Calculated properties

| Crystal | Symmetry | Case | Functional | Result |
|---|---|---|---|---|
| BeZn2O3 | Imm2 | interstitial oxygen | r2SCAN with HSE06 band edges | E(-/2-) - E_VBM 2.96 eV; E_CBM - E(-/2-) 0.61 eV |
| Ag2GeS3 | Cmc21 | substitutional vanadium on the germanium site | DD-RSH-CAM | E(0/-) - E_VBM 0.76 eV; E_CBM - E(0/-) 1.30 eV |